Calculations on the recoil ejection of W from the surface of F-modified W(110) (4.7 F nm⁻² added to the bare surface) (out-of-plane outward kick to W, recoil energy 11.67 eV, surface bonds 10 W-W and 1 W-F, 1.59 Å below the highest atom, 0.85 nm² cell, T 0 K, one MD run) with r²SCAN molecular dynamics yield a peak retarding force on the recoiling tungsten atom of 4.84 eV/Å, an outward z-displacement of W at max. force of 0.72 angstrom, an exit angle relative to the surface normal as the tungsten breaks free of 30 degrees, a kinetic energy of the outgoing tungsten atom transverse to the surface normal as it comes free of 0.29 eV, a kinetic energy E$_{k}$ of the slab as the tungsten atom comes free of the surface of 0.77 eV and a greatest atomic displacement in the substrate at the instant the recoiling W escapes of 0.52 angstrom.